Compound; Symmetry; Case; Functional; Result
Nb5Mo4Al (110) surface; P4/mmm, No. 123; slab thickness = 6.9 Å; r2SCAN+SOC; electronic density of states near the Fermi level (within about 0.2 eV) 0.957 states/eV per atom
Sr4Mg3Ag; -; (110) film, about 11 Å thick (on the ordered crystal's own axes); HSE06 hybrid DFT; electronic density of states near the Fermi level (within about 0.2 eV) 0.815 states/eV per atom
Pd4In3Al (110) surface; P4/mmm, No. 123; slab thickness = 11.1 Å; HSE12; electronic density of states near the Fermi level (within about 0.2 eV) 0.271 states/eV per atom
Sc2MnRh3 (100) surface; Cmmm, No. 65; slab thickness = 4.4 Å; DFT-LDA; "electronic density of states near the Fermi level (within about 0.2 eV) 0.596 states/eV per atom; spin polarization near the Fermi level -0.72 %; maximum site-projected spin moment 3.950 Bohr magnetons"
Y3Cu2 (110) surface; Cmmm, No. 65; slab thickness = 4.2 Å; DFT (PBEsol); electronic density of states near the Fermi level (within about 0.2 eV) 1.183 states/eV per atom
Cu2VS4; P-42m, No. 111; -; MGGAC; electronic density of states near the Fermi level (within about 0.2 eV) 0.801 states/eV per atom
HfAu4Ga; -; (100) film, about 7 Å thick ({110} on the underlying tetragonal axes), with Pd for the outermost Au; DFT-LDA; electronic density of states near the Fermi level (within about 0.2 eV) 0.475 states/eV per atom
AuAgIn4 (101) surface; P4/mmm, No. 123; slab thickness = 7.6 Å; DFT (PBEsol); electronic density of states near the Fermi level (within about 0.2 eV) 0.477 states/eV per atom
Co2Pt4Ni3 (001) surface; C2/m, No. 12; slab thickness = 12.8 Å; r2SCAN meta-GGA; "electronic density of states near the Fermi level (within about 0.2 eV) 0.745 states/eV per atom; spin polarization near the Fermi level -62.69 %; maximum site-projected spin moment 2.164 Bohr magnetons"
W2RuIr4Cu (11-20) surface; P3m1, No. 156; slab thickness = 6.8 Å; DFT (PBEsol); electronic density of states near the Fermi level (within about 0.2 eV) 1.056 states/eV per atom
Ni2CuIn; I4/mmm, No. 139; -; r2SCAN meta-GGA; "electronic density of states near the Fermi level (within about 0.2 eV) 0.348 states/eV per atom; mean magnitude of the group velocity on the Fermi surface 6.894 10⁵ m/s"
Zr2Rh2Au; P4/mbm, No. 127; -; rev-vdW-DF2; electronic density of states near the Fermi level (within about 0.2 eV) 0.702 states/eV per atom
NbNiCuAl; F-43m, No. 216; -; r2SCAN meta-GGA; "electronic density of states near the Fermi level (within about 0.2 eV) 0.531 states/eV per atom; mean magnitude of the group velocity on the Fermi surface 3.951 10⁵ m/s"
VNi2Ge; -; (010)-oriented film, ≈8-Å-thick layer with the outermost Ni substituted by Pt, indices in the ordered crystal's lattice basis; HSE06 hybrid DFT; electronic density of states near the Fermi level (within about 0.2 eV) 0.397 states/eV per atom
MgHfCuZn (110) surface; F-43m, No. 216; slab thickness = 6.7 Å; r2SCAN+SOC; electronic density of states near the Fermi level (within about 0.2 eV) 0.713 states/eV per atom
Pt2Ag3 (10-11) surface; R-3m, No. 166; slab thickness = 4.8 Å; DFT (PBEsol); electronic density of states near the Fermi level (within about 0.2 eV) 0.533 states/eV per atom